DFT results

r²SCAN predicts that a Ga atom (neighbours O at 1.81, 1.84 and 1.92 Å; H at 1.63 Å; nearest metal Zn at 2.95 Å; 1.63 Å from the defect) at an O vacancy holding one H (charge +1; as H on metal; the missing O was bonded to 2 Ga and 1 Zn; nearest metals Zn at 2.0 Å, Ga at 2.5 Å, Ga at 3.3 Å, In at 3.6 Å and In at 3.7 Å) in reduced-density amorphous InGaZnO4 (ρ = 4.75 g cm⁻³) (remark: such values missed their lab check; a learned potential made the glass; includes a lasting rearrangement of the glass) has a quadrupole interaction constant C_Q of the ⁷¹Ga nucleus of -19.5 MHz and a η (EFG) of 0.80.

HSE06 ΔSCF on r2SCAN+rVV10 geometries gives a Hf atom (bonded to 4 O, and to O of the surface) of intact adsorbed Hf(OMe)4 on dried amorphous SiO2, with strained, exposed Si and 1.4 free OH per nm² (coverage 0.69 per nm²) (remark: its lab check passed, but had no case like this; one small patch, and a learned potential made the glass; the surface is metastable, as it has a lower form; its calibration, in a metal, may not carry over; at best metastable, as a reacted form is lower; less sure for a transition metal in a compound) a Hf 4f7/2 core ionization energy (relative to the vacuum level of the surface with no adsorbate, calibrated using one experimental peak) of 23.09 eV.

r2SCAN+rVV10 with its own Born charges and ε∞ gives Mg-doped rutile TiO2 with 1 Mg replacing Ti and 1 O vacancy per 8 formula units (lowest arrangement found, (001) film at 0% biaxial strain, space group Cm, the ideal rutile cell's axes a ≤ b, single domain at 0 K and fixed strain) (remark: this method missed its lab check; undoped rutile TiO2 comes out much too soft) a static κ along the a axis of 66.2, a static dielectric constant along b of 66.2 and a c-axis static dielectric constant of 93.1.

RPBE//rev-vdW-DF2 gives the reaction SiH2N(CH3)2* → N(CH3)2* + SiH2* on Mo(321) an E_a from the adsorbed reactant of 0.31 eV.

transition-state theory on ωB97M-V//r2SCAN+rVV10 gives the reaction O-[C4H12NSi]* + HfCp2Me2 → O-Hf(C5H5)2Me* + [C4H12NSi]Me (HfCp2Me2 = bis(cyclopentadienyl)dimethylhafnium) at a full inhibitor layer of bis(dimethylamino)dimethylsilane (bound by SiMe2(NMe2)2 + H* → SiC4H12N* + C2H7N; 1.7 per nm²), less one molecule per cell, on a-HfO2 slab with 6.7 surface OH per nm² (1.19 nm² cell, gas at 10 Pa) (remark: not checked against measurements; an unconfirmed saddle; one patch of a glass that a learned potential made; other bonds change too; with estimated vibrations) a log10 of the first-order rate constant for reaction of the adsorbed species, in s⁻¹, at 250 °C of -15.8.

r2SCAN+rVV10 gives Cl-passivated Si(111) (one Cl per top Si atom) in which 7.8 Cl/nm² have been swapped for F (1.15 nm² cell) a no. of broken back bonds (whole cell) of 0.0.

RPBE//rev-vdW-DF2 predicts that the detachment of a ligand from Ru(acac)3* to form Ru(acac)2* and acac* on the (0001) facet of ruthenium (acac: acetylacetonate) (remark: an adsorbed state has a lower form, perhaps behind a barrier; DFT didn't follow the whole path; the reactant is unbound in this method, so this means little) has an E_a from the adsorbed reactant of 0.28 eV.

GGA-PBEsol predicts that an interstitial boron atom in WC-type TaN (in the lowest form on its migration path) (remark: a rival form or path lies close; not checked against measurements) has a minimum principal component of the elastic dipole tensor (positive = expansive) of 15.2 eV, a second-largest principal component of the elastic dipole tensor (positive if the defect expands the lattice) of 16.6 eV and a largest principal value of the elastic dipole tensor (positive for lattice expansion) of 35.9 eV.